Simulation summary

crystal  symmetry  theory  result  measured
Ba₃Mn₂N₆Sr₃  No. 174  PET-OMat-S (machine-learned potential)  modulus of rigidity (Hill average) 20.41 GPa; E_VRH 51.19 GPa; elastic modulus C11 48.77 GPa; elastic modulus C12 10.09 GPa; elastic modulus C13 38.51 GPa; elastic modulus C33 101.9 GPa  -
anatase-type zirconium dioxide  No. 141  DFT (PBE)  modulus of rigidity (Hill average) 39.53 GPa; E_VRH 110.2 GPa; elastic modulus C11 309.0 GPa; elastic modulus C12 104.4 GPa; elastic modulus C13 134.3 GPa  ZrO2 (phase not stated): shear modulus = 95 GPa (ceramic, 298 K, dense, CaO-stabilised), Young's modulus = 200 GPa (structural ceramic)
PdFeCo3Ni3  P4mm  PET-OMat-S (machine-learned potential)  modulus of rigidity (Hill average) 78.10 GPa; E_VRH 205.1 GPa; elastic modulus C11 240.3 GPa; elastic modulus C12 164.7 GPa; elastic modulus C13 146.7 GPa; elastic modulus C33 249.9 GPa  -
PdNiGe2  Pmn21  PET-OMat-S (machine-learned potential)  modulus of rigidity (Hill average) 43.08 GPa; E_VRH 115.7 GPa  -